First-principles data

crystal & symmetry & theory & result \\
\hline
C$_9$H$_6$AuClN$_3$PS$_3$ & No. 2 & r²SCAN+rVV10 & occupation n_3p per Cl atom 5.6; Cl 3p-band center vs. VBM (occupied states) -1.51 eV \\
K2TlBi & Pbcm & r²SCAN+rVV10 & occupation n_3p per K atom 6.0; occupied K 3p band centre relative to E$_F$ -14.71 eV; occupation n_6s per Tl atom 1.6; occupied Tl 6s band centre relative to E$_F$ -5.66 eV; occupation n_6p per Tl atom 1.8; occupation n_6s per Bi atom 1.8 \\